DFT results

Within r²SCAN, an O atom (bonded to 2 In, 1 Ga and 1 Zn; 2.99 Å from the defect) at an O vacancy (charge 0; the missing O was bonded to 3 In and 1 Zn; nearest metals Zn at 1.6 Å, In at 2.0 Å, In at 2.3 Å, In at 2.5 Å and Zn at 3.0 Å) in InGaZnO$_{4}$ (amorphous) (remark: not checked against measurements; a learned potential made the glass; with the core hole its sign may differ) is found to have an initial-state O 1s binding energy relative to the average for oxygen in the defect-free film of 0.13 eV and an O 1s BE shift (initial state only, same atom, defective minus pristine) of 0.06 eV.